Crystal  Case  Theory  Remark  Mean effective coordination number of Si  Mean bond length of Si [Å]  Mean Bader charge of Si [e]  Mean change in the bond vectors far from the dopants [Å]
free-standing (001) slab of monoclinic (P21/c) ZrO₂ with 6 cation layers  dopants in the second cation layer: 1 Si for Zr in a bare 2×1 cell of 54 Å²  r²SCAN+rVV10  not checked against measurements  4.0  1.663  3.20  0.05